Calculated properties

We ran HSE06 on C on Si's site in β-Si3N4 (P63/m) (charge -1, spin 1/2, about C1 symmetry, nucleus: N with 1 C at 1.44 Å and 2 Si at 1.75 to 1.76 Å, 1.44 Å from the atom with the most spin) (remark: this charge is never the stable one) and found that its ¹⁴N principal hyperfine coupling constant (smallest in magnitude) is 1.35 MHz, its ¹⁴N principal hyperfine coupling constant (middle by magnitude) is -6.81 MHz, its principal ¹⁴N hyperfine coupling constant of largest magnitude is -7.13 MHz and its core-polarization contribution to the ¹⁴N isotropic hyperfine coupling constant is -1.54 MHz.